{"compound": "strontium rhodium oxide (SrRhO3)", "space_group": "P63/mmc", "method": "DFT-HSE06", "lowest zone-centre optic mode frequency (negative when imaginary) [cm-1]": -618.1}